With DFT (r2SCAN), we obtain for an O atom (bonded to 3 In and 1 Zn at 1.98 to 2.23 Å) in low-density amorphous InGaZnO4 (5.24 g/cm³) (defect-free, quenched sample 1) (remark: such values missed their lab check; a learned potential made the glass) a quadrupole coupling C_Q of ¹⁷O of -2.34 MHz and a field-gradient asymmetry η of 0.61.

With DFT (r2SCAN), we obtain for an O atom (bonded to 1 In and 3 Zn; 2.75 Å from the defect) at an O vacancy holding two H (charge 0; as two H on metals; the missing O was bonded to 4 Zn; nearest metals Zn at 1.9 Å, Zn at 2.0 Å, Zn at 2.1 Å, Zn at 2.1 Å and Zn at 3.7 Å) in amorphous In-Ga-Zn-O (In:Ga:Zn = 1:1:4) (remark: such values missed their lab check; a learned potential made the glass; includes a lasting rearrangement of the glass) a quadrupole coupling C_Q of ¹⁷O of 2.22 MHz and a field-gradient asymmetry η of 0.38.

With LAK on r²SCAN geometries, we obtain for an O atom (bonded to 2 In and 1 Zn; 3.03 Å from the defect) at an O vacancy holding one H (charge -1; as H on metal; the missing O was bonded to 4 In; nearest metals In at 1.9 Å, In at 2.4 Å, In at 2.7 Å, In at 2.9 Å and In at 3.5 Å) in amorphous In-Ga-Zn-O (In:Ga:Zn = 2:1:1) (remark: such values missed their lab check; a learned potential made the glass; it may ionize in a larger cell; metals trap two of the electrons, and in HSE06 such forms are almost never as stable as charge +1) a quadrupole coupling C_Q of ¹⁷O of 4.27 MHz.

With DFT (r2SCAN), we obtain for an O atom (bonded to 2 Ga and 1 Zn; 3.66 Å from the defect) at an O vacancy (charge +2; the missing O was bonded to 1 Ga and 2 Zn; nearest metals Zn at 2.4 Å, Zn at 2.6 Å, Ga at 2.8 Å, Ga at 3.4 Å and Ga at 3.4 Å) in amorphous In-Ga-Zn-O (In:Ga:Zn = 1:3:2) (remark: such values missed their lab check; a learned potential made the glass) a quadrupole coupling C_Q of ¹⁷O of 5.94 MHz and a field-gradient asymmetry η of 0.58.

With HSE06 on r²SCAN geometries, we obtain for an O atom (bonded to 3 In; 3.02 Å from the defect) at interstitial H (charge -1; as a hydroxyl; nearest metals In at 2.4 Å, Zn at 2.5 Å, In at 2.5 Å, In at 2.8 Å and In at 2.9 Å) in amorphous In-Ga-Zn oxide (In:Ga:Zn = 4:1:1) (remark: such values missed their lab check; a learned potential made the glass; metals trap two of the electrons, and in HSE06 such forms are almost never as stable as charge +1; includes a lasting rearrangement of the glass) a quadrupole coupling C_Q of ¹⁷O of 3.49 MHz.

Calculations on an O atom (bonded to 4 In; 3.16 Å from the defect) at an O vacancy (charge +2; the missing O was bonded to 1 In and 3 Zn; nearest metals Zn at 2.2 Å, Zn at 2.6 Å, In at 2.7 Å, Zn at 2.7 Å and Zn at 3.3 Å) in amorphous In-Ga-Zn-O (In:Ga:Zn = 3:1:1) with DFT (r2SCAN) (remark: such values missed their lab check; a learned potential made the glass) yield a quadrupole coupling C_Q of ¹⁷O of -3.30 MHz and a field-gradient asymmetry η of 0.78.

With DFT (r2SCAN), we obtain for an O atom (bonded to 1 In and 2 Ga; 3.45 Å from the defect) at interstitial H (charge +1; as a hydroxyl; nearest metals Ga at 2.3 Å, Ga at 2.3 Å, Zn at 2.4 Å, Zn at 2.5 Å and In at 2.6 Å) in amorphous In-Ga-Zn-O (In:Ga:Zn = 2:2:1) (remark: such values missed their lab check; a learned potential made the glass; includes a lasting rearrangement of the glass) a quadrupole coupling C_Q of ¹⁷O of 5.75 MHz and a field-gradient asymmetry η of 0.09.

Calculations on an O atom (bonded to 2 Ga and 2 Zn at 1.84 to 2.37 Å) in amorphous In-Ga-Zn-O (In:Ga:Zn = 4:2:3) (defect-free, quenched sample 2) with r²SCAN with semicore states (remark: such values missed their lab check; a learned potential made the glass) yield a quadrupole coupling C_Q of ¹⁷O of -3.05 MHz.

With DFT (r2SCAN), we obtain for an O atom (bonded to 3 In and 1 Zn; 2.61 Å from the defect) at an O vacancy holding two H (charge 0; as two H on metals; the missing O was bonded to 3 In and 1 Zn; nearest metals Zn at 1.9 Å, In at 2.1 Å, In at 2.2 Å, In at 2.7 Å and Zn at 3.2 Å) in amorphous In-Zn-O with In:Zn = 1:1 (remark: such values missed their lab check; a learned potential made the glass) a quadrupole coupling C_Q of ¹⁷O of 2.65 MHz and a field-gradient asymmetry η of 0.59.

With HSE06 on r²SCAN geometries, we obtain for an O atom (bonded to 2 In, 1 Ga and 1 Zn; 3.26 Å from the defect) at interstitial H (charge -1; as H on metal; nearest metals In at 1.8 Å, In at 2.0 Å, In at 2.8 Å, In at 3.0 Å and In at 3.4 Å) in amorphous In-Ga-Zn-O (In:Ga:Zn = 3:1:2) (remark: such values missed their lab check; a learned potential made the glass; usually not the lowest form at this charge; includes a lasting rearrangement of the glass) a quadrupole coupling C_Q of ¹⁷O of 2.41 MHz.

With HSE06 on r²SCAN geometries, we obtain for an O atom (bonded to 1 In and 3 Zn; 2.73 Å from the defect) at interstitial H (charge -1; as H on metal; nearest metals Zn at 1.6 Å, Zn at 1.7 Å, Zn at 2.7 Å, Zn at 2.7 Å and Zn at 2.8 Å) in amorphous In-Zn oxide (In:Zn = 1:5) (remark: such values missed their lab check; a learned potential made the glass; usually not the lowest form at this charge) a quadrupole coupling C_Q of ¹⁷O of -1.74 MHz.

Calculations on an O atom (neighbours Zn at 1.83 Å (which has 3 O), Ga at 1.88 Å (5 O), Zn at 2.15 Å (5 O), In at 2.33 Å (6 O); 2.44 Å from the defect) at an O vacancy holding one H (charge -1; as H on metal; the missing O was bonded to 1 Ga and 3 Zn; nearest metals Zn at 1.7 Å, Zn at 1.8 Å, Zn at 2.3 Å, Ga at 2.8 Å and In at 3.5 Å) in amorphous In-Ga-Zn-O (In:Ga:Zn = 1:2:1) with HSE06 on r²SCAN geometries (remark: such values missed their lab check; a learned potential made the glass; metals trap two of the electrons, and in HSE06 such forms are almost never as stable as charge +1) yield a quadrupole coupling C_Q of ¹⁷O of -3.56 MHz and a field-gradient asymmetry η of 0.57.

Calculations on an O atom (bonded to 2 In and 2 Ga; 2.71 Å from the defect) at interstitial H (charge +1; as a hydroxyl; nearest metals Ga at 2.5 Å, Ga at 2.6 Å, In at 2.7 Å, In at 3.0 Å and In at 3.0 Å) in amorphous In-Ga-O with In:Ga = 1:1 with DFT (r2SCAN) (remark: such values missed their lab check; a learned potential made the glass; the sign means little, as η is near 1) yield a quadrupole coupling C_Q of ¹⁷O of -2.93 MHz and a field-gradient asymmetry η of 0.90.

With HSE06 on r²SCAN geometries, we obtain for an O atom (bonded to 1 In and 3 Zn; 3.44 Å from the defect) at an O vacancy (charge +2; the missing O was bonded to 1 In, 1 Ga and 2 Zn; nearest metals Zn at 2.4 Å, Zn at 2.4 Å, Ga at 2.6 Å, Zn at 3.3 Å and Ga at 3.4 Å) in amorphous In-Ga-Zn-O (In:Ga:Zn = 1:1:2) (remark: such values missed their lab check; a learned potential made the glass; includes a lasting rearrangement of the glass) a quadrupole coupling C_Q of ¹⁷O of -3.06 MHz.

With HSE06 on r²SCAN geometries, we obtain for an O atom (bonded to 2 Ga and 1 Zn; 1.93 Å from the defect) at interstitial H (charge -1; as a hydroxyl; nearest metals Zn at 2.5 Å, Ga at 2.6 Å, Zn at 2.6 Å, Zn at 2.6 Å and Zn at 2.6 Å) in amorphous Ga-Zn-O with Ga:Zn = 1:1 (remark: such values missed their lab check; a learned potential made the glass; it may ionize in a larger cell; metals trap two of the electrons, and in HSE06 such forms are almost never as stable as charge +1; includes a lasting rearrangement of the glass) a quadrupole coupling C_Q of ¹⁷O of 5.34 MHz.

With HSE06 on r²SCAN geometries, we obtain for an O atom (bonded to 3 Zn; 3.74 Å from the defect) at an O vacancy (charge +2; the missing O was bonded to 4 Zn; nearest metals Zn at 2.3 Å, Zn at 2.7 Å, Zn at 2.8 Å, Zn at 3.4 Å and Zn at 3.7 Å) in amorphous Ga-Zn-O with Ga:Zn = 1:5 (remark: such values missed their lab check; a learned potential made the glass) a quadrupole coupling C_Q of ¹⁷O of 4.10 MHz.

Calculations on an O atom (bonded to 3 In; 3.07 Å from the defect) at an O vacancy (charge 0; the missing O was bonded to 2 In and 1 Ga; nearest metals Ga at 1.8 Å, In at 2.1 Å, In at 2.6 Å, In at 3.1 Å and In at 3.2 Å) in amorphous In-Ga-Zn oxide (In:Ga:Zn = 10:1:1) with LAK on r²SCAN geometries (remark: such values missed their lab check; a learned potential made the glass; it may ionize in a larger cell) yield a quadrupole coupling C_Q of ¹⁷O of 6.15 MHz.

Calculations on an O atom (bonded to 1 In and 2 Ga; 3.69 Å from the defect) at an O vacancy holding one H (charge +1; as H on metal; the missing O was bonded to 3 Ga; nearest metals Ga at 1.8 Å, Ga at 2.2 Å, Ga at 2.3 Å, Ga at 2.8 Å and Ga at 3.4 Å) in amorphous In-Ga-O with In:Ga = 1:5 with LAK on r²SCAN geometries (remark: such values missed their lab check; a learned potential made the glass) yield a quadrupole coupling C_Q of ¹⁷O of 4.28 MHz.

Calculations on an O atom (bonded to 3 In at 2.03 to 2.10 Å) in amorphous In-Ga-Zn oxide (In:Ga:Zn = 1:4:1) (defect-free, quenched sample 2) with r²SCAN with semicore states (remark: such values missed their lab check; a learned potential made the glass) yield a quadrupole coupling C_Q of ¹⁷O of 6.24 MHz.

With HSE06 on r²SCAN geometries, we obtain for an O atom (bonded to 1 In, 1 Ga and 1 Zn; 3.80 Å from the defect) at an O vacancy (charge 0; the missing O was bonded to 2 In, 1 Ga and 1 Zn; nearest metals Zn at 1.8 Å, In at 1.8 Å, Ga at 2.3 Å, In at 2.6 Å and Zn at 3.3 Å) in amorphous In-Ga-Zn oxide (In:Ga:Zn = 1:3:6) (remark: such values missed their lab check; a learned potential made the glass; it may ionize in a larger cell) a quadrupole coupling C_Q of ¹⁷O of 6.20 MHz.

Calculations on an O atom (bonded to 2 In and 3 Zn; 2.93 Å from the defect) at an O vacancy holding two H (charge +2; as one H on metal and a hydroxyl; the missing O was bonded to 3 In and 1 Zn; nearest metals In at 2.0 Å, In at 2.5 Å, In at 2.6 Å, Zn at 2.6 Å and In at 3.6 Å) in amorphous In-Ga-Zn-O (In:Ga:Zn = 5:1:3) with DFT (r2SCAN) (remark: such values missed their lab check; a learned potential made the glass) yield a quadrupole coupling C_Q of ¹⁷O of -1.31 MHz and a field-gradient asymmetry η of 0.47.

With HSE06 on r²SCAN geometries, we obtain for an O atom (bonded to 4 Zn at 1.95 to 2.11 Å) in amorphous In-Zn oxide (In:Zn = 1:2) (defect-free, quenched sample 1) (remark: such values missed their lab check; a learned potential made the glass) a quadrupole coupling C_Q of ¹⁷O of 3.25 MHz.

Calculations on an O atom (bonded to 4 Zn; 2.92 Å from the defect) at interstitial H (charge -1; as H on metal; nearest metals Zn at 1.7 Å, Zn at 1.7 Å, Zn at 2.5 Å, Zn at 2.7 Å and Zn at 2.8 Å) in amorphous In-Zn-O with In:Zn = 1:3 with DFT (r2SCAN) (remark: such values missed their lab check; a learned potential made the glass; usually not the lowest form at this charge) yield a quadrupole coupling C_Q of ¹⁷O of 3.20 MHz and a field-gradient asymmetry η of 0.52.